Al7P3As4 in P1, triclinic, point defect V_Al^{×} (site 6 of 7), 28-atom cell / PBEsol+SOC (remark: doubtful: the moment doesn't fit the electron count, so bands are partly filled on this k-mesh) / total spin moment per cell 1.341 Bohr magnetons / largest on-site spin moment 0.225 Bohr magnetons / magnitude of the largest atomic orbital magnetic moment 0.004 Bohr magnetons